{"compound": "reaction Ru(EtCp)(dmpd)* → Ru(EtCp)* + dmpd* on Ru(0001) precovered with 1.3 dmpd per nm²", "system": "1.59 nm² cell, dmpd: 2,4-dimethylpentadienyl", "method": "r²SCAN+rVV10//rev-vdW-DF2", "remark": "the same calculation in rev-vdW-DF2 missed its lab check on clean surfaces' barriers; only an estimate, as no saddle converged; it binds differently on the clean surface; the clean surface's value is doubtful", "transition-state energy relative to that on the clean surface, both referenced to the gas phase [eV]": 0.69}
{"compound": "N2H4(ads) → NH2NH(ads) + H(ads) on Mo(110) at a PhEt precoverage of 1.7 nm⁻²", "system": "1.75 nm² cell, PhEt: ethylbenzene", "method": "RPBE//rev-vdW-DF2", "remark": "the search may have missed a lower arrangement of the layer; the clean surface's cell may differ in width", "transition-state energy relative to that on the clean surface, both referenced to the gas phase [eV]": 0.37}
{"compound": "the reaction RhH(PF3)4* → RhH(PF3)3* + PF3* on Rh(111) precovered with 5.1 P per nm²", "system": "1.57 nm² cell", "method": "optB88-vdW//rev-vdW-DF2", "remark": "the same calculation in rev-vdW-DF2 missed its lab check on clean surfaces' barriers; it binds differently on the clean surface; the clean surface's cell may differ in width; the clean surface's value is doubtful", "transition-state energy relative to that on the clean surface, both referenced to the gas phase [eV]": 1.41}
{"compound": "the reaction Ir(EtCp)(cod)* → Ir(EtCp)* + cod* on Ir(111) precovered with 5.0 O per nm²", "system": "1.61 nm² cell, cod: 1,5-cyclooctadiene", "method": "rev-vdW-DF2", "remark": "this method missed its lab check on clean surfaces' barriers; the barrier may be too high, as the path starts above the reactants' lowest state; DFT didn't follow the whole path; the clean surface's value is doubtful", "transition-state energy relative to that on the clean surface, both referenced to the gas phase [eV]": -0.03}